{"formula": "SrTaNb2O6", "sg": "Amm2", "case": "+0.8% uniaxial strain along [001]", "xc": "DFT-LDA", "longest Nb–X distance (X = first-shell neighbor) [angstrom]": 2.164, "average transverse strain [%]": -0.177}
{"formula": "Nb2O5", "sg": "Pmmn", "case": "+2% uniaxial strain along [001], other dimensions held", "xc": "DFT (PBEsol)", "remark": "doubtful", "longest Nb–X distance (X = first-shell neighbor) [angstrom]": 2.258}
{"formula": "NbMo", "sg": "Cmmm", "case": "at 4 GPa", "xc": "DFT (PBE)", "longest Nb–X distance (X = first-shell neighbor) [angstrom]": 2.790, "volume change [%]": -1.783}
{"formula": "Ta3Nb3Ga2", "sg": "Pmm2", "xc": "DFT (PBEsol)", "longest Nb–X distance (X = first-shell neighbor) [angstrom]": 3.173}
{"formula": "HfTi2NbSi4", "sg": "Pmmm", "case": "+1.2% biaxial strain in the (001) plane", "xc": "r2SCAN meta-GGA", "longest Nb–X distance (X = first-shell neighbor) [angstrom]": 2.933, "strain component in the direction normal to (001) [%]": -1.095}
{"formula": "NbWMo", "sg": "Fmm2", "case": "+1.2% biaxial strain in the (001) plane", "xc": "DFT (PBEsol)", "longest Nb–X distance (X = first-shell neighbor) [angstrom]": 2.792, "strain component in the direction normal to (001) [%]": -1.088}
{"formula": "AlNbO4", "sg": "Cmmm", "xc": "DFT-LDA", "longest Nb–X distance (X = first-shell neighbor) [angstrom]": 1.972}
{"formula": "Ti2MoNbRu4", "sg": "Pmmm", "xc": "DFT (PBE)", "longest Nb–X distance (X = first-shell neighbor) [angstrom]": 3.252}
{"formula": "Nb2MnSi6", "sg": "C222", "case": "+1% biaxial strain in the (001) plane", "xc": "DFT (PBE)", "longest Nb–X distance (X = first-shell neighbor) [angstrom]": 2.749, "strain component in the direction normal to (001) [%]": -0.479}
{"formula": "Nb3W3Zn4", "sg": "Amm2", "case": "-3.6% biaxial strain in the (010) plane", "xc": "DFT (PBE)", "longest Nb–X distance (X = first-shell neighbor) [angstrom]": 2.933, "strain component in the direction normal to (010) [%]": 3.140}
{"formula": "TiTaNbRu3", "sg": "Pmm2", "case": "at 2 GPa", "xc": "DFT (PBEsol)", "longest Nb–X distance (X = first-shell neighbor) [angstrom]": 3.264, "volume change [%]": -0.779}
{"formula": "Cs2TaNbO6", "sg": "Pmm2", "case": "-3.6% biaxial strain in the (001) plane", "xc": "r2SCAN meta-GGA", "longest Nb–X distance (X = first-shell neighbor) [angstrom]": 1.947, "strain component in the direction normal to (001) [%]": 4.769}
{"formula": "Ti2TaNbN4", "sg": "P2/m", "case": "at 4 GPa", "xc": "DFT (PBE)", "longest Nb–X distance (X = first-shell neighbor) [angstrom]": 2.202, "volume change [%]": -1.306}
{"formula": "TaNbO4", "sg": "Cmmm", "case": "at 4 GPa", "xc": "DFT (PBE)", "longest Nb–X distance (X = first-shell neighbor) [angstrom]": 2.079, "volume change [%]": -1.580}
{"formula": "ScNbO4", "sg": "Cmmm", "case": "+2.4% biaxial strain in the (010) plane", "xc": "DFT (PBE)", "longest Nb–X distance (X = first-shell neighbor) [angstrom]": 2.043, "strain component in the direction normal to (010) [%]": -1.139}
{"formula": "FeNbO4", "sg": "Cmmm", "case": "+2% biaxial strain in the (001) plane", "xc": "DFT (PBEsol)", "remark": "not the ground state", "longest Nb–X distance (X = first-shell neighbor) [angstrom]": 2.002, "strain component in the direction normal to (001) [%]": -1.110}
{"formula": "Nb5MoN6", "sg": "Amm2", "xc": "DFT (PBE)", "longest Nb–X distance (X = first-shell neighbor) [angstrom]": 2.237}
{"formula": "Nb2CN", "sg": "Pmmn", "case": "-2% uniaxial strain along [001]", "xc": "DFT (PBEsol)", "longest Nb–X distance (X = first-shell neighbor) [angstrom]": 2.235, "average transverse strain [%]": 0.577}
{"formula": "Ti2NbCo2Al3", "sg": "Pmm2", "case": "-3.6% uniaxial strain along [100]", "xc": "DFT (PBE)", "longest Nb–X distance (X = first-shell neighbor) [angstrom]": 2.855, "average transverse strain [%]": 1.452}
{"formula": "TaNbO5", "sg": "C2/m", "case": "-2% uniaxial strain along [010]", "xc": "DFT (PBE)", "longest Nb–X distance (X = first-shell neighbor) [angstrom]": 2.245, "average transverse strain [%]": 0.455}
{"formula": "TaNbN2", "sg": "Pm", "case": "-2% uniaxial strain along [100]", "xc": "r2SCAN meta-GGA", "longest Nb–X distance (X = first-shell neighbor) [angstrom]": 2.185, "average transverse strain [%]": 0.524}
{"formula": "Y2TaNbO8", "sg": "C2", "case": "+0.75% biaxial strain in the (010) plane", "xc": "DFT (PBE)", "longest Nb–X distance (X = first-shell neighbor) [angstrom]": 1.938, "strain component in the direction normal to (010) [%]": -0.546}
{"formula": "InNbO4", "sg": "Cmmm", "xc": "DFT (PBEsol)", "longest Nb–X distance (X = first-shell neighbor) [angstrom]": 2.014}
{"formula": "ZrNb7", "sg": "P2/m", "case": "-1.5% biaxial strain in the (100) plane", "xc": "DFT (PBEsol)", "longest Nb–X distance (X = first-shell neighbor) [angstrom]": 3.351, "strain component in the direction normal to (100) [%]": 2.248}